Computed values

Ta-Mo compound Ta4Mo5 [I4/mmm, tetragonal], Hf_Ta defect, 1 out of 12
functional: DFT-LDA
remark: doubtful: it includes the strain energy of another functional's geometry
substitutional energy: 0.3 eV

In2AlN2P [Pm, monoclinic], Si_P defect (next to 4 In), 1 out of 4
functional: DFT (PBEsol)
substitutional energy: 1.4 eV

La-Fe-Al compound LaFe5Al7 [C2, monoclinic], Pb_Al defect (next to 7 Al, 6 Fe and 1 La), 1 out of 14
functional: HSE06 hybrid DFT
remark: doubtful: it includes the strain energy of another functional's geometry
substitutional energy: 1.0 eV

orthorhombic perovskite lanthanum indium oxide, Rh_In defect, 1 out of 8
functional: r2SCAN meta-GGA
substitutional energy: 2.2 eV

Pt-Al compound Pt2Al3 [P-3m1, trigonal], As_Pt defect, 1 out of 18
functional: r2SCAN+SOC
remark: doubtful: it includes the strain energy of another functional's geometry
substitutional energy: 3.5 eV

tungsten tin sulfide (WSnS4) [P-3m1, trigonal], Cl_S defect (site 3 of 4), 1 out of 24
functional: HSE06+D3(BJ)
remark: doubtful: it includes the strain energy of another functional's geometry
substitutional energy: 1.5 eV

Bi3Te2S [P-3m1, trigonal], Ni_Bi defect (next to 3 S), 1 out of 18
functional: OFR2
remark: doubtful: it includes the strain energy of another functional's geometry
substitutional energy: 1.5 eV

WC-type niobium(III) nitride, Sb_Nb defect, 1 out of 18
functional: PET-OMat-S (machine-learned potential)
substitutional energy: 5.5 eV

InAl2BP4 [Amm2], Zn substituting for B, 1 in 4
functional: rMS-RPBEl
remark: doubtful: it includes the strain energy of another functional's geometry
substitutional energy: -1.2 eV

hexagonal tungsten monocarbide [P-6m2, hexagonal], substitutional vanadium on the W site, 1 out of 18
functional: DFT (PBEsol)
substitutional energy: 0.2 eV

YRuSi [P4/nmm], Pd substituting for Ru, 1 in 8
functional: rMS-RPBEl
remark: doubtful: it includes the strain energy of another functional's geometry
substitutional energy: -0.5 eV

Bi4Ta2O11 [P-1], Cd substituting for Bi (site 3 of 4), 1 in 8
functional: MACE-MPA-0 (machine-learned potential)
substitutional energy: 0.8 eV

Cu2SiSSe2 [Cmc2_1, orthorhombic], Al_Si defect, 1 out of 6
functional: HSE06 hybrid DFT
remark: doubtful: it includes the strain energy of another functional's geometry
substitutional energy: -0.8 eV

scandium indium aluminum oxide (ScIn2AlO6) [C2/m, monoclinic], As_O defect (3-fold site), 1 out of 24
functional: r2SCAN+D3(BJ)-ATM
remark: doubtful: it includes the strain energy of another functional's geometry
substitutional energy: 6.6 eV

Bi2Te3-type indium sesquitelluride [R-3m, rhombohedral], Hg_In defect, 1 out of 14
functional: r2SCAN+D3(BJ)
remark: doubtful: it includes the strain energy of another functional's geometry
substitutional energy: 1.1 eV

Ru2Al3 [I4/mmm], Pb substituting for Ru, 1 in 18
functional: r2SCAN+SOC
remark: doubtful: it includes the strain energy of another functional's geometry
substitutional energy: 3.7 eV

wurtzite-derived Mg2PN3, In_P defect, 1 out of 8
functional: mBEEF
remark: doubtful: it includes the strain energy of another functional's geometry
substitutional energy: 7.8 eV

Cd7S5Se2 [I-4m2, tetragonal], Sb_Se defect, 1 out of 4
functional: PET-OMat-S (machine-learned potential)
substitutional energy: 2.1 eV

AgZn2GaO4 [I-42m], Co substituting for Ag, 1 in 4
functional: HSE06 hybrid DFT
remark: doubtful: it includes the strain energy of another functional's geometry
substitutional energy: -1.3 eV

La-Pd-Cu-Al compound La2Pd3CuAl4 [P-4m2, tetragonal], Li_Cu defect, 1 out of 4
functional: HSE06 hybrid DFT
substitutional energy: 0.3 eV

Hg4Zn3Se2Te5 [Cm, monoclinic], In_Hg defect (site 3 of 4), 1 out of 12
functional: HSE06 hybrid DFT
remark: doubtful: it includes the strain energy of another functional's geometry
substitutional energy: 0.0 eV

lanthanum telluride (La4Te7) [Cmm2, orthorhombic], Br_Te defect (5-fold site), 1 out of 21
functional: BEEF-vdW
remark: doubtful: it includes the strain energy of another functional's geometry
substitutional energy: -0.6 eV

strontium calcium oxide (Sr5CaO6) [C2/m, monoclinic], P_O defect (site 2 of 2), 1 out of 24
functional: vdW-DF
remark: doubtful: it includes the strain energy of another functional's geometry
substitutional energy: 6.9 eV

Nb-Ni-Al compound NbNi2Al [P6_3/mmc, hexagonal], Ga_Al defect, 1 out of 8
functional: PET-MAD-S 1.6 (machine-learned potential)
substitutional energy: 0.3 eV